DFT results

* Cs2ThI6 (10-10) in P-3m1, 7.2 Å thin film: hybrid DFT (HSE06) mean distance to the nearest neighbour 3.255 Å, distance between the film's outermost nuclei 4.848 Å, shortest distance between two atoms 3.042 Å
* Nb3W5Mo8 in Cmmm: SevenNet-l3i5 (machine-learned potential) bulk modulus 250 GPa
* CdSnSCl2 in Cmcm: DFT (LDA) energy of formation -0.98 eV/atom
* barium magnesium copper antimonide (Ba$_3$Mg$_2$Cu$_2$Sb$_4$) in #164, Sr$_{Ba}$ (12-fold site), 1 in 12: DFT (r2SCAN) lattice constant a 4.675 Å, lattice constant c 17.67 Å, mean distance from the doped site to its 12 nearest neighbours 3.542 Å, change in volume per atom -0.715 %
* barium copper oxide (Ba$_2$Cu$_3$O$_5$) in #12, Zn$_{Cu}$ (4-fold site), 1 in 15: hybrid DFT (HSE06) density of states within about 0.4 eV of the Fermi level 0.162 states/eV per atom
* ReSTe in #2, nanosheet, 2 layers: TASK ionization energy 5.02 eV
* ordered CoNiGe$_{0.5}$Si$_{1.5}$ in #42, (110) surface, 8.8 Å film: DFT (LDA) work function 4.98 eV
* scandium niobium boride (Sc$_2$NbB$_6$) in #191: hybrid DFT (HSE06) density of states within about 0.4 eV of the Fermi level 0.147 states/eV per atom
* La$_6$GeTe$_3$S$_2$ in #12: r2SCAN+SOC density of states within about 0.4 eV of the Fermi level 0.456 states/eV per atom
* Ni-Au compound NiAu in #129, (001) surface, 6.9 Å film: optPBE-vdW calculated band gap 0.00 eV
* Ta-Rh-Cu compound TaRhCu$_4$ in #216: TM energy of formation -0.14 eV/atom
* palladium indium antimonide (Pd$_2$InSb) in #187, Si$_{Sb}$, 1 in 8: DFT (LDA) density of states within about 0.4 eV of the Fermi level 0.483 states/eV per atom
* silver palladium zinc silicide (Ag$_3$PdZn$_2$Si$_4$) in #5: rev-vdW-DF2 calculated band gap 0.00 eV
* hexagonal palladium monotelluride, Cl$_{Te}$, 1 in 24: rev-vdW-DF2 (remark: doubtful) density of states within about 0.4 eV of the Fermi level 0.459 states/eV per atom
* Sc-In-Al compound Sc$_3$In$_2$Al in #123, Cd$_{In}$, 1 in 8: LAK density of states within about 0.4 eV of the Fermi level 0.705 states/eV per atom
* ordered Mg$_{0.2}$Cd$_{0.8}$Se$_{0.4}$Te$_{0.6}$ in #8: TM calculated smallest direct gap 0.984 eV
* Ta-Ag-Cu-Al compound Ta$_2$AgCuAl$_2$ in #6: DFT-PBEsol (remark: doubtful: the average over energy may be far from the value at the Fermi level itself, and can even change the other way) density of states within about 0.4 eV of the Fermi level 0.656 states/eV per atom
* Cu$_2$Sb$_2$S$_5$, Sn$_{Sb}$ in a sheet, 1 in 8: DFT-PBEsol work function 5.77 eV
* Pt-Ni compound PtNi$_2$ in #12, (010) surface, 3.7 Å film: hybrid DFT (HSE06) (remark: doubtful: the run may have ended in a false, metastable or unconverged electronic or spin state) net moment 0.80 μB/atom
* In3AlAs2Sb2 in C2, Zn substituting for Al, 1 in 5: hybrid DFT (HSE06) substitution energy 0.92 eV
* Mg-Rh-In compound MgRh$_3$In$_2$ in #65, (010) surface, 13.4 Å film: DFT (r2SCAN) density of states within about 0.2 eV of the Fermi level 0.415 states/eV per atom
* Ca-Mg-Al compound Ca$_3$Mg$_2$Al$_7$ in #12: DFT (r2SCAN) density of states within about 0.4 eV of the Fermi level 0.386 states/eV per atom
* MoRh2Cu in I4/mmm: DFT-PBEsol lowest optical phonon at the zone centre (negative if imaginary) 164.0 cm⁻¹
* SrPt2CuGa in I-4m2, (100) surface, 6.3 Å film: hybrid DFT (HSE06) (remark: doubtful: it includes the strain energy of another functional's geometry) surface energy 1.01 J/m2